Computed values

| crystal | symmetry | functional | remark | ΔE_mix vs. Fm-3m Cs2AgSbCl6 and Fm-3m K2AgSbCl6 [meV/atom] |
|---|---|---|---|---|
| CsKAgSbCl6 | F-43m | PBEsol | doubtful: it includes the strain energy of another functional's geometry | 0.388 |